DFT results

Task: estimate the PBEsol+SOC result for ZrCuAl (Imma) (remark: doubtful: a missing or small moment may come from starting with too little spin, or none).
Answer: magnetic moment 0.00 μB per atom